DFT results

Crystal  Space group  System  Method  Remark  Result
monoclinic ZrO2  P21/c  (001) surface, 10.4 Å film  DFT (r2SCAN)  -  ionization energy 7.33 eV
AgIn5  -  (110) film, about 9 Å thick, with Ga for the outermost In  hybrid DFT (HSE06)  -  work function 4.34 eV
Hf4Zr2CN5  C2/m  neutral C_N (site 3 of 3), 36-atom simulation cell, with respect to the elemental phases  DFT (r2SCAN)  -  formation energy 1.25 eV
LaPd4Al  Cmmm  neutral La vacancy, 36-atom cell, from the pure elements  DFT-PBEsol  -  formation energy 4.92 eV
Mg4ZrZn5(110) surface  P4/mmm  6.8 Å slab  DFT (r2SCAN)  doubtful  density of states within about 0.2 eV of the Fermi level 0.499 states/eV per atom
Ta5Ti3C8  C222  neutral Ti_Ta (site 2 of 4), 32-atom simulation cell  HISS  -  density of states within about 0.4 eV of the Fermi level 0.224 states/eV per atom
Ca2LaGa6(10-10) surface  P6/mmm  12.7 Å slab  WC  -  theoretical band gap 0.00 eV
FrLi2As(010) surface  Pmmn  17.6 Å slab  TM  -  ionization energy 2.63 eV